Simulation summary

Pt2SSe3 (P-3m1), P-3m1 order with 25% unlike pairs | DFT-r2SCAN | average DOS within approximately ±0.4 eV of the Fermi level 0.189 states/eV per atom
cubic PbVO3 (Pm-3m), spins alternating (001) planes | DFT-r2SCAN | average DOS within approximately ±0.4 eV of the Fermi level 0.356 states/eV per atom | max. atomic spin moment ms 0.775 μ_B
TaNb5C6 (P-6m2), on the lattice of TaNb5N6 | optB88-vdW | average DOS within approximately ±0.4 eV of the Fermi level 0.701 states/eV per atom
Mn4Ni3Pd (Im-3m) | DFT (LDA) | average DOS within approximately ±0.4 eV of the Fermi level 0.912 states/eV per atom | max. atomic spin moment ms 3.022 μ_B